DFT results

SnGeSe2 (Pmn2_1, No. 31)
functional: DFT (LDA)
remark: doubtful: it includes the strain energy of another functional's geometry
energy per atom referenced to the P21/c atomic arrangement: 1.724 meV atom⁻¹

CaMgO4 (R-3, No. 148), P-1-type order, 50% pairs of dissimilar atoms
functional: hybrid DFT (HSE06)
energy per atom referenced to the P21/c atomic arrangement: 25.99 meV atom⁻¹

FePdSe4 (R-3, No. 148)
functional: HISS
remark: doubtful: it includes the strain energy of another functional's geometry
energy per atom referenced to the P21/c atomic arrangement: -22.46 meV atom⁻¹

Hf2IrPdSi2 (Pmc2_1, No. 26)
functional: hybrid DFT (HSE06)
remark: doubtful: it includes the strain energy of another functional's geometry
energy per atom referenced to the P21/c atomic arrangement: 16.87 meV atom⁻¹

WAlO4 (C2/m)
functional: PET-MAD-S 1.6 (machine-learned potential)
energy per atom referenced to the P21/c atomic arrangement: 17.82 meV atom⁻¹